Ni2PtTe3Se3 [R3, No. 146] by rev-vdW-DF2 => mean atomic volume 21 A^3/atom
VCrIrSi [F-43m] by GGA-PBEsol => enthalpy of formation -0.5 eV per atom